Simulation summary

LiCo2S2O2 [Cm], (001) plane strained biaxially by +1.6% by PBEsol -> strain-induced change in total energy 2.532 meV per atom, half-trace of the in-plane stress tensor (compression negative) 2.407 GPa
NbWMo2S8 [P3m1], (0001) plane strained biaxially by +1.5% by PBE+D3(BJ) -> strain-induced change in total energy 6.285 meV per atom, half-trace of the in-plane stress tensor (compression negative) 3.929 GPa
alpha-BeCl2 [Ibam], +1.2% biaxial strain in the (001) plane by PET-OMat-S+D3(BJ) (machine-learned potential) -> strain-induced change in total energy 0.356 meV per atom, half-trace of the in-plane stress tensor (compression negative) 0.214 GPa
W2Mo2Se7Te [Cm], (100) plane strained biaxially by -0.75% by r2SCAN+rVV10 -> strain-induced change in total energy 1.688 meV per atom, half-trace of the in-plane stress tensor (compression negative) -1.697 GPa
TiAsCl [P3m1], (0001) plane strained biaxially by -0.5% by LDA -> strain-induced change in total energy 0.426 meV per atom, half-trace of the in-plane stress tensor (compression negative) -0.711 GPa
Cd2In3GaO8 [R-3m], (0001) plane strained biaxially by -0.8% by MACE-MPA-0 (machine-learned potential) -> strain-induced change in total energy 1.362 meV per atom, half-trace of the in-plane stress tensor (compression negative) -1.992 GPa
SiO2 [C222_1], (100) plane strained biaxially by -3% by MACE-MPA-0 (machine-learned potential) -> strain-induced change in total energy 8.640 meV per atom, half-trace of the in-plane stress tensor (compression negative) -2.978 GPa
K2MgHfO4 [C2/m], -2% axial strain in the [001] direction by PBE -> strain-induced change in total energy 2.660 meV per atom, tension-positive uniaxial stress -3.065 GPa
MoAl2 [P4/mmm], (001) in-plane biaxial strain of +1.5%, no out-of-plane cell relaxation by PET-OMat-S (machine-learned potential) -> strain-induced change in total energy 6.006 meV per atom, half-trace of the in-plane stress tensor (compression negative) 3.179 GPa
MgZnO2 [Pmc21], +3% shear strain between [001] and [100] by PET-MAD-S 1.6 (machine-learned potential) -> strain-induced change in total energy 1.615 meV per atom, shear component of the stress tensor 1.409 GPa
Hg4S3Te [I-42m], (001) plane strained biaxially by +1.2% by Stillinger-Weber (force field) -> strain-induced change in total energy 1.642 meV per atom, half-trace of the in-plane stress tensor (compression negative) 0.803 GPa
In3P2As [P3m1], -0.5% biaxial strain in the (0001) plane by GFN1-xTB (tight binding) -> strain-induced change in total energy 0.436 meV per atom, half-trace of the in-plane stress tensor (compression negative) -0.534 GPa
In3GaN4 [Pm], +2% axial strain in the [010] direction by r²SCAN -> strain-induced change in total energy 3.112 meV per atom, tension-positive uniaxial stress 3.429 GPa
wurtzite InN [P6_3mc], (0001) plane strained biaxially by -0.75% by PBE -> strain-induced change in total energy 1.323 meV per atom, half-trace of the in-plane stress tensor (compression negative) -1.778 GPa
In3Ga [Cmmm], (100) plane strained biaxially by -4.5% by PBEsol (remark: doubtful) -> strain-induced change in total energy 18.33 meV per atom
Y-123 (YBa2Cu3O7), (001) plane strained biaxially by -1% by PET-MAD-S 1.6 (machine-learned potential) -> strain-induced change in total energy 2.703 meV per atom, half-trace of the in-plane stress tensor (compression negative) -3.315 GPa
SnGe3O8 [C2/m], -1% axial strain in the [001] direction by rigid-ion Morse (force field) -> strain-induced change in total energy 0.955 meV per atom, tension-positive uniaxial stress -3.011 GPa
wurtzite AlSb, (11-20) plane strained biaxially by +0.5% by r2SCAN+D4 -> strain-induced change in total energy 0.519 meV per atom, half-trace of the in-plane stress tensor (compression negative) 0.590 GPa
SiSe2 [Ibam], -3.6% axial strain in the [001] direction by PET-OMAD-S+D3(BJ) (machine-learned potential) -> strain-induced change in total energy 8.841 meV per atom, tension-positive uniaxial stress -3.067 GPa
HfTi7Si8 [Cm], -1.6% axial strain in the [010] direction by PET-OMat-S (machine-learned potential) -> strain-induced change in total energy 2.244 meV per atom, tension-positive uniaxial stress -2.921 GPa
Mg4MnO5 [I4/mmm], -1% biaxial strain in the (001) plane by rigid-ion Morse (force field) -> strain-induced change in total energy 1.993 meV per atom, half-trace of the in-plane stress tensor (compression negative) -3.324 GPa
Sn3S4Se2 [P3m1], (0001) plane strained biaxially by +3.6% by LAK (remark: doubtful: it includes the strain energy of another functional's geometry) -> strain-induced change in total energy 11.44 meV per atom
Ga8Se7S [Cm], [100]–[010] shear strain: +2.25% by PBE+D3(BJ) -> strain-induced change in total energy 1.334 meV per atom, shear component of the stress tensor 0.790 GPa
Fe3Pt4Ni5 [Pmmm], uniaxially strained by +2.4% along [001], zero transverse strain by MACE-MPA-0 (machine-learned potential) -> strain-induced change in total energy 6.746 meV per atom, tension-positive uniaxial stress 6.777 GPa
Si4GeSn3 [Cm], uniaxially strained by +2% along [100], zero transverse strain by PET-MAD-S 1.6 (machine-learned potential) -> strain-induced change in total energy 3.697 meV per atom, tension-positive uniaxial stress 2.257 GPa
WMo3S8 [P-6m2], (0001) in-plane biaxial strain of +2%, no out-of-plane cell relaxation by PET-OMat-S+D3(BJ) (machine-learned potential) -> strain-induced change in total energy 11.45 meV per atom, half-trace of the in-plane stress tensor (compression negative) 5.093 GPa
Pb3CdSeTe3 [Pmmm], -2.4% axial strain in the [010] direction by PBEsol (remark: doubtful) -> strain-induced change in total energy 7.384 meV per atom
SnSi2O6 [C2], +1.8% shear strain between [001] and [010] by PET-OMAD-S (machine-learned potential) -> strain-induced change in total energy 0.363 meV per atom, shear component of the stress tensor 0.430 GPa
rutile MgF2, (001) plane strained biaxially by +3% by PBE -> strain-induced change in total energy 9.206 meV per atom, half-trace of the in-plane stress tensor (compression negative) 4.639 GPa
marcasite-type RuSb2 [Pnnm], -1.2% biaxial strain in the (001) plane by PBE -> strain-induced change in total energy 6.294 meV per atom, half-trace of the in-plane stress tensor (compression negative) -3.868 GPa
SiGe [R-3m], (0001) plane strained biaxially by +2% by PBE -> strain-induced change in total energy 9.562 meV per atom, half-trace of the in-plane stress tensor (compression negative) 3.354 GPa
Nb4VC5 [R-3m], +2% biaxial strain in the (11-20) plane, other dimensions held by MACE-MPA-0 (machine-learned potential) -> strain-induced change in total energy 19.18 meV per atom, half-trace of the in-plane stress tensor (compression negative) 13.33 GPa